First-principles data

Within HSE06, InGaAlN3 [I212121] (remark: doubtful: it includes the strain energy of another functional's geometry) is found to have an energy relative to the Pmm2 ordering with 60% unlike pairs of -6.344 meV/atom.